Computed values

We ran r²SCAN+rVV10 on a slab model of the orthorhombic Pca21 Hf₀.₅Zr₀.₅O₂ (001) surface (free-standing, 4 cation layers) (1 O²⁻ per 53 Å² in excess on the positive surface with an equal deficit on the negative surface, 1×2 cell, Hf and Zr occupying alternate planes, polar along c) (remark: not checked against measurements; it may have no barrier to the lower form; only metastable) and found that its normalised mid-film polar displacement δ/δ_bulk along the bulk displacement direction is 111 %, its absolute in-plane polar displacement of the cations with respect to the anions at mid-film is 0.053 angstrom and its cation off-centring towards the positive face, measured relative to the anions at the film centre is 0.320 angstrom.

We ran r²SCAN+rVV10 on a full inhibitor layer of methanesulfonic acid (bound by MeSO3H + OH* → CH3SO3* + H2O) on amorphous Al₂O₃ with 7.2 OH/nm² (in-plane cell area 1.11 nm², areal density of 3.6 molecules/nm²) (remark: this method missed its lab check on layers' densities and losses; one patch of a glass that a learned potential made; the slab has a lower form) and found that its layer-averaged reaction energy per molecule is -0.99 eV and its reaction energy for reinstating the most weakly bound molecule in the layer is -0.71 eV.